DFT results

Calculations on tetragonal La2FeGaC (No. 123) with HSE06 yield a density of electronic states g(E) within roughly 0.4 eV on either side of the Fermi level of 0.555 states/eV per atom, a degree of spin polarisation around E_F of 12.41 % and a max. atomic spin moment m_s of 2.846 μB.
With PBEsol, we obtain for the neutral point defect Hf_Fe in rhombohedral Hf2V3Fe (No. 166) (24-atom host supercell) a density of electronic states g(E) within roughly 0.4 eV on either side of the Fermi level of 1.100 states/eV per atom.
Calculations on triclinic Sn2Si6C2Ge5P (No. 1) (close dopant pair) with HSE06 yield a density of electronic states g(E) within roughly 0.4 eV on either side of the Fermi level of 0.116 states/eV per atom.
Calculations on the point defect W_Sc in NiAs-type ScTe (No. 194) (doped with 12.5% tungsten) with SOGGA11 yield a density of electronic states g(E) within roughly 0.4 eV on either side of the Fermi level of 0.716 states/eV per atom.
Calculations on monoclinic LaFeSi2 (No. 11) with BEEF-vdW yield a density of electronic states g(E) within roughly 0.4 eV on either side of the Fermi level of 0.594 states/eV per atom.
Calculations on a neutral Zn vacancy in Pt5Pd2Zn (C2/m) (32-atom cell) with r²SCAN+SOC yield a density of electronic states g(E) within roughly 0.4 eV on either side of the Fermi level of 0.989 states/eV per atom.
Calculations on tetragonal Au6Cu (No. 139) with BEEF-vdW (remark: doubtful: the cells may differ in a second way, such as a distortion that only some of them made, so their differences needn't come from the stated change) yield a density of electronic states g(E) within roughly 0.4 eV on either side of the Fermi level of 0.291 states/eV per atom.
With PBEsol, we obtain for Zn substituting for Pt (next to 4 Ag and 8 Pt) in ZrPt6Ag (P4/mmm) (4.17% Zn) a density of electronic states g(E) within roughly 0.4 eV on either side of the Fermi level of 0.694 states/eV per atom.
With rVV10, we obtain for the neutral point defect Sn_Pt in trigonal TaSn2Pt2Se10 (No. 164) (45-atom host supercell) a density of electronic states g(E) within roughly 0.4 eV on either side of the Fermi level of 0.283 states/eV per atom.
Calculations on the point defect Y_Ba in tetragonal BaMg2AuAg (No. 107) (substitution level 1/5) with HSE06 yield a density of electronic states g(E) within roughly 0.4 eV on either side of the Fermi level of 0.469 states/eV per atom.
Calculations on D019 Mn3Ga with r²SCAN+rVV10 (remark: not the ground state) yield a density of electronic states g(E) within roughly 0.4 eV on either side of the Fermi level of 0.746 states/eV per atom, a degree of spin polarisation around E_F of -50.51 % and a max. atomic spin moment m_s of 3.617 μB. When it is measured, the ordered moment is 2.4 μB (D0_19, for Mn).
Calculations on η-Fe5Si3 with AM05 yield a density of electronic states g(E) within roughly 0.4 eV on either side of the Fermi level of 0.948 states/eV per atom, a degree of spin polarisation around E_F of -32.25 % and a max. atomic spin moment m_s of 1.662 μB. As measured, Fe5Si3 (P63/mcm) has an ordered moment of 1.55 μB (Mn5Si3 type, for Fe, other of two inequivalent Fe sites).